ilmenite-type silver antimonate | r2SCAN+rVV10 (remark: doubtful) | harmonic average of the effective mass of holes over crystal directions: 1.931 m_0
HfZrCrN$_{3}$ [Imm2], at a pressure of 8 GPa | DFT-PBEsol (remark: doubtful) | DOS within ~0.2 eV of E$_{F}$: 0.409 states/eV per atom
Li$_{8}$HfO$_{6}$ [R$\bar{3}$], ε$_{biax}$ = +1.5% in the (0001) plane | DFT-PBEsol | ε$_{zz}$ (z normal to the (0001) plane): -0.876 %
WMoSe4, sheet, +4% biaxial strain in its plane | DFT (LDA) | ionisation energy: 5.6 eV
TaNbN [Cm], ε$_{biax}$ = -0.8% in the (001) plane | DFT-PBE | DOS within ~0.2 eV of E$_{F}$: 0.375 states/eV per atom | energy difference ΔE with respect to the unstrained lattice: 2.074 meV atom⁻¹ | ⟨σ$_{∥}$⟩ (tension positive): -3.413 GPa
Cd$_{2}$MnSeTe$_{2}$ [Imm2], -3% (001) biaxial strain, out-of-plane dimension fixed | hybrid DFT (HSE06) | largest single-site spin moment (m$_{max}$): 4.435 μB
In$_{4}$NPAs$_{2}$ [Pm], Pm configuration, 46% heteroatomic pairs | SCAN (remark: doubtful: it includes the strain energy of another functional's geometry) | configurational energy relative to the ordered Pm structure containing 62% unlike pairs: 20.90 meV atom⁻¹
ordered Hf$_{0.5}$Zr$_{0.5}$N [P$\bar{3}$m1], under uniaxial strain of -0.75% in the [11$\bar{2}$0] direction | MACE-MPA-0 (machine-learned potential) | volume: 12 Å3/atom